transition-state theory on optB88-vdW//r2SCAN+rVV10 predicts that AsH3 adsorbed on amorphous Al<sub>2</sub>O<sub>3</sub> surface bearing 7.2 OH groups per nm² (1.11 nm² surface unit cell) (remark: not checked against measurements; one patch of a glass that a learned potential made; the slab has a lower form) has an Arrhenius E<sub>des</sub> for intact molecular desorption at 250 °C of 0.30 eV, a log10 of the first-order rate constant for molecular desorption in s⁻¹ at 150 °C of 11.3, a log10 of the first-order rate constant for molecular desorption in s⁻¹ at 250 °C of 12.1, a log10 of the first-order rate constant for molecular desorption in s⁻¹ at 350 °C of 12.5 and a log10 of the first-order rate constant for molecular desorption in s⁻¹ at 450 °C of 12.8.
transition-state theory on HSE06-D3(BJ)//r2SCAN+rVV10 predicts that bis(ethylcyclopentadienyl)ruthenium adsorbed on a full inhibitor layer of dichlorodimethylsilane (bound by SiMe2Cl2 + H* → SiC2H6Cl* + HCl; 2.6 per nm²) on amorphous Si<sub>3</sub>N<sub>4</sub> surface with 4.3 NH<sub>2</sub> nm⁻² and 4.3 NH nm⁻² (1.16 nm² surface unit cell) (remark: not checked against measurements; one patch of a glass that a learned potential made; the slab has a lower form; with estimated vibrations) has an Arrhenius E<sub>des</sub> for intact molecular desorption at 250 °C of 0.78 eV, a log10 of the first-order rate constant for molecular desorption in s⁻¹ at 150 °C of 9.0, a log10 of the first-order rate constant for molecular desorption in s⁻¹ at 250 °C of 10.8 and a log10 of the first-order rate constant for molecular desorption in s⁻¹ at 350 °C of 12.0.
transition-state theory on ωB97M-V//r2SCAN+rVV10 predicts that bis(ethylcyclopentadienyl)ruthenium adsorbed on a full inhibitor layer of acetic acid (bound by AcOH + OH* → C2H3O2* + H2O; 3.9 per nm²), less one molecule per cell, on amorphous Ta<sub>2</sub>O<sub>5</sub> surface bearing 4.7 OH groups per nm² (1.27 nm² surface unit cell) (remark: not checked against measurements; one patch of a glass that a learned potential made; the slab has a lower form; with estimated vibrations) has an Arrhenius E<sub>des</sub> for intact molecular desorption at 250 °C of 1.47 eV, a log10 of the first-order rate constant for molecular desorption in s⁻¹ at 150 °C of 0.7, a log10 of the first-order rate constant for molecular desorption in s⁻¹ at 250 °C of 4.1 and a log10 of the first-order rate constant for molecular desorption in s⁻¹ at 350 °C of 6.4.
transition-state theory on r2SCAN+rVV10 predicts that tetrakis(dimethylamido)molybdenum adsorbed on a full inhibitor layer of aniline (bound by aniline → C6H6N* + ½ H2; 2.0 per nm²), less one molecule per cell, on clean (110) surface of tungsten (1.48 nm² surface unit cell) (remark: not checked against measurements; with estimated vibrations) has an Arrhenius E<sub>des</sub> for intact molecular desorption at 250 °C of 2.99 eV, a log10 of the frequency factor for molecular desorption in s⁻¹ at 250 °C of 23.1, a log10 of the first-order rate constant for molecular desorption in s⁻¹ at 150 °C of -12.5, a log10 of the first-order rate constant for molecular desorption in s⁻¹ at 250 °C of -5.7 and a log10 of the first-order rate constant for molecular desorption in s⁻¹ at 350 °C of -1.1.